DFT results

formula, space group, theory, bulk modulus [GPa]
orthorhombic Pt5Pd4, Immm, MACE-MPA-0 (machine-learned potential), 209